First-principles data

AlLaH$_6$ in R$\bar{3}$m by PET-OMat-S (machine-learned potential) -> heat of formation -0.28 eV atom⁻¹
Cu3Au-type Ir$_3$Ti, at 8 GPa by DFT-HSE06 -> computed band-gap energy 0.00 eV
OsBaF$_6$ in R$\bar{3}$m by DFT-HSE06 -> a 7.580 angstrom, lattice constant c 7.285 angstrom, density 6.068 g/cc, avg. NN distance r$_{NN}$ 2.051 angstrom, shortest Ba–X distance (X in the first shell) 2.828 angstrom, longest center-to-vertex distance in the Ba coordination polyhedron 2.920 angstrom
AgLaSbF in P4/nmm, -3% uniaxial strain along [001] by DFT-r2SCAN (remark: doubtful: the gap is so narrow that the bands may be crossed or inverted) -> computed lowest direct bandgap 0.181 eV
CrAg$_2$S$_2$F in P$\bar{3}$m1, spins parallel by M06-SX -> maximum spin magnetic moment on a single atom 3.186 μB
C$_6$H$_8$O$_4$ in P1, at 4 GPa by rVV10 -> computed lowest direct bandgap 3.107 eV
CrCoCu$_2$O$_4$ in P$\bar{3}$m1, spins parallel by DFT-PBEsol -> maximum spin magnetic moment on a single atom 2.773 μB
Ca2LuCo7P3 in I-4m2 by MACE-MPA-0 (machine-learned potential) -> heat of formation -0.48 eV atom⁻¹
HgZn$_2$Te$_3$ in P1, +2.4% uniaxial strain along [001], other dimensions held by DFT-HSE06 -> computed lowest direct bandgap 0.712 eV, E$_{strain}$ 3.953 meV atom⁻¹, applied uniaxial stress (σ > 0 for tension) 1.855 GPa
PbSr$_4$O$_5$ in I4 by DFT-PBEsol -> cell volume per atom 17.0 Å³ per atom
MoCuO$_4$ in Cmcm, +2.4% uniaxial strain along [100], other dimensions held by DFT-HSE06 -> computed band-gap energy 3.44 eV
AuAg in R-3m by DFT-r2SCAN -> polycrystalline longitudinal sound velocity 3.371 km s⁻¹, transverse elastic wave velocity in the polycrystal 1.353 km s⁻¹, elastic-constant Debye temperature T$_D$ 176.2 K
Bi3Se4 in R-3m, at 0.5 GPa by DFT (LDA) -> density of states N(E) averaged over approximately E$_F$ ± 0.2 eV 0.393 states/eV per atom
Cs2InBiI6 in R3 by DFT-r2SCAN -> effective mass of electrons 0.13 m_0
SnGeC$_{10}$ in P3m1 by DFT-PBEsol -> cell volume per atom 9.0 Å³ per atom
ZnCuCsSe$_2$ in Cmme by DFT-HSE06 -> cell volume per atom 28.5 Å³ per atom